{"compound": "regular Si-O bond near the interface of SiO2 on GaN(1-100)", "system": "1.3 Å into the amorphous SiO2 from interface 1, total charge 0, reaction: among the atoms of Si-O + a free H atom, a step that forms O-H", "method": "HISS", "remark": "one path at one site in one model; not checked against measurements", "energy of the initial state relative to the neutral site alone and an isolated H atom [eV]": 0.12}